Simulation summary

compound & space group & theory & remark & enthalpy of mixing ΔH_mix from the C2/m end members AlPSe3 and AlPS3 [meV atom⁻¹] \\
\hline
Al2P2Se5S & Cm & MN15 & doubtful: it includes the strain energy of another functional's geometry & 37.94 \\